Crystal & Symmetry & Case & Functional & Bulk elastic modulus [GPa] & experiment \\
\hline
tetragonal Ba1 Ge2 O6 Sr1 & P4/mmm & - & r2SCAN meta-GGA & 181 & - \\
bcc Fe & Im-3m & started as bcc & PET-OMat-S (machine-learned potential) & 123 & bulk modulus 168.3 GPa (bcc) \\
tetragonal Ga2 Mo1 O6 & P4$_{2}$/mnm & - & r2SCAN meta-GGA & 220 & - \\
Al4PAs3 & R3m & - & PET-OMat-S+D3(BJ) (machine-learned potential) & 76 & - \\